In4GaAlSb6 (space group P3m1); DFT-r2SCAN; lattice constant a 4.543 Å; lattice constant c 22.27 Å
(101) Zn<sub>2</sub>Cu<sub>4</sub>Y surface (space group I4/mmm), film thickness 7.8 Å; DFT-HSE06 (remark: doubtful: it includes the strain energy of another functional's geometry); surface energy 1.43 J/m2
Sn<sub>2</sub>ScLa<sub>9</sub> (space group P4/mmm), neutral V<sub>La</sub> (site 3 of 4), simulation box of 24 atoms; HISS; density of states within about 0.4 eV of the Fermi level 1.017 states/eV per atom
Hf7TaC6N2 (space group Cm), neutral Hf vacancy (site 1 of 7), 48-atom cell, from the pure elements; DFT-r2SCAN; formation energy 5.79 eV
SnIn<sub>2</sub>MnO<sub>6</sub> (space group R-3), neutral Sn<sub>In</sub>, simulation box of 30 atoms; HISS (remark: not the ground state); net spin moment of the cell 15 μB; largest spin moment on one atom 4.479 μB
Sn<sub>2</sub>NiY<sub>6</sub> (space group P-62m), Pb<sub>Sn</sub>, sublattice concentration 1/6; PET-MAD-S 1.6 (machine-learned potential); substitution energy 0.29 eV
(010) cotunnite-type MnF<sub>2</sub> surface (space group Pnma), film thickness 10.5 Å; DFT-PBEsol (remark: not the ground state); ionization energy 5.37 eV
orthorhombic Sb<sub>2</sub>S<sub>3</sub>, Hg<sub>Sb</sub> (3-fold site), sublattice concentration 1/16; HSE06+D3(BJ); theoretical widest gap near the Fermi level 1.491 eV; theoretical gap between filled and empty levels 0.029 eV; net spin moment of the cell 1 μB; largest spin moment on one atom 0.108 μB; vs measured: undoped Sb2S3 (antimonite, Pnma): band gap 1.7 eV
CoV<sub>7</sub> (space group Im-3m); optB88-vdW; density of states within about 0.4 eV of the Fermi level 1.357 states/eV per atom
Hf3VC4 (space group Pm-3m), neutral V vacancy, 32-atom cell; DFT-r2SCAN; mean outward shift of the defect site's first shell of neighbours 0.207 Å; largest shift of a host atom 0.207 Å
(10-10) Mn<sub>2</sub>Ge surface (space group P6<sub>3</sub>/mmc), film thickness 10.7 Å; SevenNet-0 (machine-learned potential); surface energy 1.46 J/m2
Mo3Si5C8 (space group R3m); DFT-r2SCAN; density of states within about 0.4 eV of the Fermi level 0.338 states/eV per atom
Ga<sub>8</sub>TeSe<sub>7</sub> (space group P1), Cl<sub>Se</sub> (site 3 of 7), sublattice concentration 1/14; r2SCAN+D3(BJ) (remark: doubtful: the cells may differ in a second way, such as a distortion that only some of them made, so their differences needn't come from the stated change); mean distance from the doped site to its 3 nearest neighbours 2.739 Å
Co2PtNi8 (space group C2/m), (001) surface, 10.7 Å film; PET-OMat-S (machine-learned potential); surface energy 2.60 J/m2
Fe3Ga2 (space group R-3m); DFT-PBEsol; formation energy -0.14 eV/atom
La4Fe4Si3Ge5 (space group Cm); r2SCAN+rVV10 (remark: doubtful: it includes the strain energy of another functional's geometry); formation energy -0.52 eV/atom
Mo<sub>4</sub>W<sub>3</sub>Ta<sub>2</sub> (space group P-3m1); DFT-HSE06; theoretical band gap 0.00 eV
AlGa<sub>2</sub>In<sub>3</sub>Sb<sub>6</sub> (space group P2), Pb<sub>Ga</sub>, sublattice concentration 1/4; DFT-PBEsol; theoretical gap between filled and empty levels 0.000 eV
ScZrNi2 (space group Fm-3m), (110) surface, 4.5 Å film; optB86b-vdW; work function 3.55 eV
Zn<sub>3</sub>SSe<sub>2</sub> (space group Cc); DFT-r2SCAN; lattice constant a 6.824 Å; lattice constant b 11.82 Å; lattice constant c 6.821 Å
Zn<sub>3</sub>AgRh<sub>2</sub> (space group Cmmm); DFT-HSE06 (remark: doubtful: it includes the strain energy of another functional's geometry); formation energy -0.46 eV/atom
(11-20) Zn<sub>2</sub>CdS<sub>3</sub> surface (space group R3m), film thickness 5.8 Å; DFT-PBEsol; ionization energy 6.10 eV
CoAu2CuSn4 (space group P2/m), Cd substituting for Cu, 1 in 4; DFT-HSE06; density of states within about 0.4 eV of the Fermi level 0.363 states/eV per atom
GaIn<sub>3</sub>SeS<sub>3</sub> (space group Pm); DFT (LDA); theoretical widest gap near the Fermi level 1.547 eV; theoretical gap between filled and empty levels 1.547 eV